First-principles data

[r²SCAN] BaSnS2 (No. 14), uniaxial strain ∥ [010]: -1%: wavenumber of the lowest-lying optical phonon at the Brillouin zone centre (negative if imaginary) = 26.72 cm-1, average high-frequency dielectric constant = 6.323, n∞ (orientational average) = 2.514
[MACE-MPA-0 (machine-learned potential)] Ti4AlN5 (No. 12): wavenumber of the lowest-lying optical phonon at the Brillouin zone centre (negative if imaginary) = 146.0 cm-1